Task: estimate the DFT (r2SCAN) result for SnGe3 (space group P-6m2) (+1% biaxial strain in the (0001) plane).
Answer: lattice constant a 4.215 Å, lattice constant c 13.63 Å, density 5.329 g/cm³, mean distance to the nearest neighbour 2.504 Å, shortest distance from Sn to its first shell of neighbours 2.609 Å and longest distance from Sn to its first shell of neighbours 2.843 Å